Computed values

Task: estimate the DFT (LDA) result for SnWTe$_4$ in P$\bar{6}$m2 ((0001) in-plane biaxial strain of -1.5%).
Answer: D(E) averaged from about 0.2 eV below to about 0.2 eV above E$_F$ 0.406 states/eV per atom

Task: estimate the DFT-PBEsol result for Mn$_3$HgTe$_4$ in P$\bar{4}$3m (under 2 GPa).
Answer: maximum site-projected spin moment 4.178 μB